Calculations on LaCoRhPt3 (Imma) with SevenNet-l3i5 (machine-learned potential) (remark: not the ground state) yield a modulus of rigidity (Hill average) of 56.76 GPa, a polycrystalline Young's modulus (Hill) of 153.2 GPa, a polycrystalline Poisson's ratio ν (Hill average) of 0.350, a polycrystalline longitudinal sound velocity of 4.265 km/s, a polycrystalline shear wave velocity of 2.049 km/s and a Debye temperature (elastic) of 261.0 K.
With PET-OMat-S (machine-learned potential), we obtain for MoRuCoSi3 (Pmm2, orthorhombic) a modulus of rigidity (Hill average) of 66.02 GPa, a polycrystalline Young's modulus (Hill) of 176.1 GPa, a polycrystalline Poisson's ratio ν (Hill average) of 0.334, a polycrystalline longitudinal sound velocity of 6.437 km/s, a polycrystalline shear wave velocity of 3.217 km/s and a Debye temperature (elastic) of 438.0 K.
With SevenNet-0 (machine-learned potential), we obtain for LiMgAsO4 (I-4, tetragonal) a modulus of rigidity (Hill average) of 21.87 GPa, a polycrystalline Young's modulus (Hill) of 57.33 GPa, an elastic stiffness coefficient c11 of 73.48 GPa, an elastic stiffness coefficient c12 of 34.04 GPa, an elastic stiffness coefficient c13 of 43.52 GPa and an elastic stiffness coefficient c33 of 65.37 GPa.
Calculations on AgCu2Sn4 (C2/m) (on the lattice of NiCu2Sn4) with PET-OMat-S (machine-learned potential) yield a modulus of rigidity (Hill average) of 14.22 GPa, a polycrystalline Young's modulus (Hill) of 40.81 GPa, a polycrystalline Poisson's ratio ν (Hill average) of 0.435, a polycrystalline longitudinal sound velocity of 3.772 km/s, a polycrystalline shear wave velocity of 1.281 km/s and a Debye temperature (elastic) of 161.3 K.